{"compound": "PS₂Zr₂", "space_group": "R3̄m, no. 166", "system": "Se-on-S substitution, sublattice concentration 1/14", "method": "r²SCAN+D3(BJ)", "substitutional energy [eV]": 0.40}
{"compound": "GeSi7", "space_group": "R3m", "system": "Sb substituting for Si (site 12 of 14), 1 in 42", "method": "TM", "remark": "doubtful: it includes the strain energy of another functional's geometry", "substitutional energy [eV]": 1.00}
{"compound": "Ca6AuZn5", "space_group": "C2/m", "system": "Al substituting for Zn (next to 8 Ca), 1 in 15", "method": "vdW-DF-cx", "remark": "doubtful: it includes the strain energy of another functional's geometry", "substitutional energy [eV]": -0.33}
{"compound": "Cu₅O₈Zn", "space_group": "I4̄m2, no. 119", "system": "Cd-on-Cu substitution (4-fold site), sublattice concentration 1/10", "method": "DFT-PBEsol", "substitutional energy [eV]": -0.66}
{"compound": "Al₂GaPt₄Y", "space_group": "R3̄m, no. 166", "system": "Si-on-Ga substitution, sublattice concentration 1/4", "method": "DFT-PBEsol", "remark": "doubtful", "substitutional energy [eV]": -0.13}
{"compound": "Co₃Ge₈Ni₅", "space_group": "Pm, no. 6", "system": "Sb-on-Ge substitution (site 2 of 8), sublattice concentration 1/16", "method": "r²SCAN+SOC", "substitutional energy [eV]": 0.39}
{"compound": "two-layer pseudowollastonite (monocalcium silicate)", "space_group": "C2/c, no. 15", "system": "Sn-on-Si substitution (site 1 of 2), sublattice concentration 1/6", "method": "DFT (LDA)", "remark": "doubtful: it includes the strain energy of another functional's geometry", "substitutional energy [eV]": 5.53}
{"compound": "alpha-SnO", "space_group": "P4/nmm", "system": "Co substituting for Sn, 1 in 16", "method": "DFT (LDA)", "remark": "doubtful: it includes the strain energy of another functional's geometry", "substitutional energy [eV]": 2.52}
{"compound": "AsFeNi", "space_group": "P6̄2m, no. 189", "system": "Pt-on-Ni substitution, sublattice concentration 1/9", "method": "DFT-PBEsol", "remark": "not the ground state", "substitutional energy [eV]": 0.88}
{"compound": "Ni4CuIn", "space_group": "F-43m", "system": "Zn substituting for Ni, 1 in 16", "method": "DFT-HSE06", "remark": "not the ground state; doubtful", "substitutional energy [eV]": -0.44}
{"compound": "GeIrTi", "space_group": "P6̄m2, no. 187", "system": "Sb-on-Ge substitution, sublattice concentration 1/12", "method": "optB88-vdW", "remark": "doubtful: it includes the strain energy of another functional's geometry", "substitutional energy [eV]": 1.20}
{"compound": "CdMgTe₄Zn₂", "space_group": "P3m1, no. 156", "system": "Se-on-Te substitution (next to 4 Zn), sublattice concentration 1/16", "method": "DFT-r2SCAN", "substitutional energy [eV]": -0.25}
{"compound": "kesterite Cu₂GeTe₄Zn", "system": "S-on-Te substitution, sublattice concentration 1/16", "method": "PET-MAD-S 1.6 (machine-learned potential)", "substitutional energy [eV]": -0.38}
{"compound": "AgAl₁₂Cu₃", "space_group": "Fmmm, no. 69", "system": "Au-on-Cu substitution (next to 4 Ag and 8 Al), sublattice concentration 1/6", "method": "DFT-r2SCAN", "substitutional energy [eV]": -0.27}
{"compound": "CaYS2", "space_group": "R-3m", "system": "Ta substituting for Ca, 1 in 7", "method": "DFT-r2SCAN", "substitutional energy [eV]": 4.62}
{"compound": "Sn₂Ta₅V", "space_group": "P4̄m2, no. 115", "system": "Hf-on-vanadium substitution, sublattice concentration 1/4", "method": "DFT-HSE06", "substitutional energy [eV]": -0.05}
{"compound": "F₃O₄PSn₃", "space_group": "R3, no. 146", "system": "As-on-P substitution, sublattice concentration 1/4", "method": "r²SCAN+rVV10+SOC", "substitutional energy [eV]": 3.94}
{"compound": "Al₇Cu₂Sc₃", "space_group": "C2/m, no. 12", "system": "Sn-on-Al substitution (6-fold site), sublattice concentration 1/21", "method": "DFT-PBEsol", "substitutional energy [eV]": 0.51}
{"compound": "Hg₅Te₈Zn₃", "space_group": "P1, no. 1", "system": "Cd-on-Zn substitution (site 2 of 3), sublattice concentration 1/6", "method": "DFT-r2SCAN", "substitutional energy [eV]": -0.06}
{"compound": "At₆Cs₂Po", "space_group": "Fm3̄m, no. 225", "system": "Te-on-Po substitution, sublattice concentration 1/4", "method": "DFT-PBEsol", "substitutional energy [eV]": 0.31}
{"compound": "Cd₂MnO₆Sb", "space_group": "C2/m, no. 12", "system": "Cu-on-Cd substitution, sublattice concentration 1/8", "method": "r²SCAN+rVV10", "remark": "not the ground state", "substitutional energy [eV]": 2.25}
{"compound": "CeRhIn5", "space_group": "P4/mmm", "system": "Ru substituting for Rh, 1 in 4", "method": "DFT-PBEsol", "substitutional energy [eV]": 1.01}
{"compound": "Hf₅Te₄", "space_group": "I4/m, no. 87", "system": "Se-on-Te substitution, sublattice concentration 1/12", "method": "DFT-PBEsol", "substitutional energy [eV]": -0.61}
{"compound": "AlC₂Ta₃", "space_group": "P6₃/mmc, no. 194", "system": "Ge-on-C substitution, sublattice concentration 1/16", "method": "DFT-r2SCAN", "substitutional energy [eV]": 5.05}
{"compound": "NiAs-type aluminum monophosphide", "space_group": "P6₃/mmc, no. 194", "system": "As-on-Al substitution, sublattice concentration 1/18", "method": "WC", "remark": "doubtful: it includes the strain energy of another functional's geometry", "substitutional energy [eV]": 1.49}
{"compound": "C₂N₄SrZn", "space_group": "P2₁/m, no. 11", "system": "Si-on-C substitution (site 1 of 2), sublattice concentration 1/8", "method": "DFT-PBEsol", "substitutional energy [eV]": 1.71}
{"compound": "hexagonal WSi2", "space_group": "P6222", "system": "Ge substituting for Si, 1 in 18", "method": "DFT-HSE06", "remark": "doubtful: it includes the strain energy of another functional's geometry", "substitutional energy [eV]": 0.83}
{"compound": "MgCoCrS4", "space_group": "Imma", "system": "V substituting for Cr, 1 in 4", "method": "DFT-r2SCAN", "substitutional energy [eV]": -0.14}
{"compound": "AlCl₃ (aluminium trichloride)", "system": "Pb-on-Al substitution in a sheet, sublattice concentration 1/8", "method": "DFT-PBEsol", "substitutional energy [eV]": 3.58}
{"compound": "In₂NiPd₉", "space_group": "P4/mmm, no. 123", "system": "Cu-on-Pd substitution (site 3 of 4), sublattice concentration 1/18", "method": "DFT-HSE06", "remark": "doubtful: it includes the strain energy of another functional's geometry", "substitutional energy [eV]": 0.19}
{"compound": "Hf3Cu4Si2", "space_group": "P-62m", "system": "Co substituting for Cu (12-fold site), 1 in 12", "method": "SevenNet-l3i5 (machine-learned potential)", "substitutional energy [eV]": -0.23}
{"compound": "PTeU", "space_group": "I4/mmm, no. 139", "system": "As-on-P substitution, sublattice concentration 1/10", "method": "DFT-r2SCAN", "remark": "doubtful: it includes the strain energy of another functional's geometry", "substitutional energy [eV]": -0.80}